Computed values

With LAK, we obtain for the Sn_In defect in InAl3P4 (P-4m2) (1 in 4) (remark: doubtful: it includes the strain energy of another functional's geometry) an energy of substitution of 1.99 eV.

Calculations on the Bi_Ge defect in Sc4Ge2O (I4/mmm) (1 in 10) with mBEEF (remark: doubtful: it includes the strain energy of another functional's geometry) yield an energy of substitution of 0.37 eV.

With HSE06, we obtain for the La_Y defect (site 2 of 4) in Y4CuSn8 (Pmm2) (1 in 8) an energy of substitution of -0.08 eV.

Calculations on the Ge_As defect in Cs2SrCdAs2 (P-4m2) (1 in 16) with PBEsol yield an energy of substitution of 1.72 eV.